Simulation summary

| formula | case | theory | remark | mixing energy relative to isostructural HfZrSeS5 and HfZrSeO5 sheets [meV atom⁻¹] |
|---|---|---|---|---|
| HfZrSeS2O3 | sheet | SevenNet-0 (machine-learned potential) | doubtful: the cell and its end members may not have kept one structure | 42.45 |